Computed values

With r2SCAN, we obtain for tetragonal Sc<sub>2</sub>Ga<sub>3</sub> (P4/m) a volume per atom of 18 Å3/atom.

With r²SCANh, we obtain for CsTaO3 (Pm-3m) a calculated minimum vertical gap between the valence and conduction bands of 2.99 eV and a theoretical density of 8.72 g/cm^3.

With PBE, we obtain for LaI2 (I4/mmm) a ΔH<sub>f</sub> of -1.4 eV per atom.

With HSE06, we obtain for orthorhombic YBeScO<sub>4</sub> (Pnma) a calculated bandgap energy of 5.8 eV.

With HSEsol, we obtain for chalcostibite copper antimony disulphide a calculated minimum vertical gap between the valence and conduction bands of 1.55 eV, a calculated electronic band gap E<sub>g</sub> with SOC included of 1.51 eV, a theoretical density of 4.90 g/cm^3 and a formation energy ΔE<sub>cp</sub> relative to the most competing phases of 43 meV atom⁻¹. Experimentally, CuSbS2 (Pnma) has a smallest direct gap of 1.6 eV (300 K, optical absorption), a band gap of 1.5 eV (approximate) and a density of 4.98 g/cm³ (orthorhombic).

Calculations on orthorhombic NaAgPO<sub>4</sub> (Pccm) with r2SCAN yield a magnetic moment per atom of 0.0 μB/atom.

Calculations on trigonal BaSr<sub>2</sub>Cl<sub>6</sub> (P-3m1) with r2SCAN yield a volume per atom of 30 Å3/atom.

Calculations on hexagonal BaCuSb (P6<sub>3</sub>/mmc) with r²SCANh yield a calculated bandgap energy of 0.3 eV.

With PBE, we obtain for MnVF5 (C2/c) a volume per atom of 14 Å3/atom.

Calculations on monoclinic RbGaRu<sub>2</sub>O<sub>6</sub> (P2<sub>1</sub>/m) with r²SCAN+rVV10 yield a volume per atom of 15 Å3/atom.

With r2SCAN, we obtain for rhombohedral SbSI (antimony sulfide iodide) (R3) a theoretical density of 3.97 g/cm^3 and a cohesive energy E<sub>c</sub> of 2.59 eV per atom. Measurements on SbSI (phase not stated) find a density of 5.2 g/cm³ (X-ray).

Calculations on Hf2Co3Si4 (Cmce) with r2SCAN yield a volume per atom of 13 Å3/atom.

Calculations on Ta2VO6 (P42/mnm) with r²SCAN+U yield a maximum altermagnetic spin splitting of 0.27 eV and an average altermagnetic (AM) splitting of opposite-spin bands of 0.082 eV.

With HSE06, we obtain for YbBr2 (Pnma) a calculated bandgap energy of 3.3 eV.

Calculations on Na2CdZnSb2 (P21/m) with PBE yield a volume per atom of 26 Å3/atom.

Calculations on rhombohedral Co<sub>2</sub>Cr<sub>9</sub>S<sub>16</sub> (R3m) with r2SCAN yield a highest magnetic moment on any atom of 2.79 μ_B, a μ<sub>0M</sub> of 0.48 T, an abs((N_↑ − N_↓)/(N_↑ + N_↓)) at E<sub>F</sub> of 100 % and a min(E<sub>non</sub>-FM) − E<sub>FM</sub> of -34 meV per magnetic atom.

With r²SCAN+U, we obtain for triclinic Mn<sub>2</sub>TiRuO<sub>6</sub> (P-1) (remark: the magnetic order is undecided) a highest magnetic moment on any atom of 4.07 μ_B, a μ<sub>0M</sub> of 0.86 T, an abs((N_↑ − N_↓)/(N_↑ + N_↓)) at E<sub>F</sub> of 100 % and a min(E<sub>non</sub>-FM) − E<sub>FM</sub> of 3.8 meV per magnetic atom.

With r2SCAN, we obtain for tetragonal LaMnAl<sub>3</sub> (I-4m2) a ΔH<sub>f</sub> of -0.4 eV per atom.

With PBE, we obtain for tetragonal ZrReSi (I4/mmm) a magnetic moment per atom of 0.0 μB/atom.

With HSE06, we obtain for CaHfN2 (R-3m) a calculated minimum vertical gap between the valence and conduction bands of 2.34 eV and a theoretical density of 7.88 g/cm^3.

With r2SCAN, we obtain for tetragonal SrPt<sub>2</sub>As<sub>2</sub> (I4/mmm) a theoretical density of 10.13 g/cm^3, a formation energy ΔE<sub>cp</sub> relative to the most competing phases of 178 meV atom⁻¹, a cohesive energy E<sub>c</sub> of 4.52 eV per atom and a DOS at E<sub>F</sub> of 0.39 per eV per atom.

With r²SCAN+rVV10, we obtain for cubic YOsIrSi (F-43m) a G of 65 GPa and an elastic modulus of 175 GPa.

With r2SCAN, we obtain for Ti2CN (P63/mmc) a magnetic moment per atom of 0.0 μB/atom.

With r²SCAN+U, we obtain for Fe2VO4 (Imma) a ΔH<sub>f</sub> of -1.9 eV per atom.